[DFT-r2SCAN] TiSi2 (titanium silicide) in Fddd, interstitial P atom (P_i), P pushes one Si aside and takes its lattice position, P2 atmosphere at 1 bar, barring compound formation (remark: not checked against measurements; the lowest interstitial has a host atom off its site, which may take a high barrier to reach; in the undisturbed crystal it would dissolve less, bind to vacancies more strongly and perhaps move faster): log₁₀ solubility of P (P/host atomic ratio) at 100 °C = -18.5, log₁₀ solubility of P (P/host atomic ratio) at 400 °C = -12.0, log₁₀ solubility of P (P/host atomic ratio) at 800 °C = -8.9